Simulation summary

β-Li2SO4 [P21/c]
functional: HSE06
computed direct band gap: 8.16 eV